compound	symmetry	functional	result	experiment
LiBaAs	P-6m2	r2SCAN	E_f -1.14 eV/atom	-
beta-K2CO3	C2/c	HSE06	εs 7.7	K2CO3 (P21/c): static permittivity = 5.6 (289 K)
NaZnAs	P4/nmm	r2SCAN	calculated energy band gap 0.94 eV	-
YCuZnP2	P3m1, trigonal	r2SCAN, of the electrons alone, at long wavelengths	refr. index 3.950; double refraction 0.167	-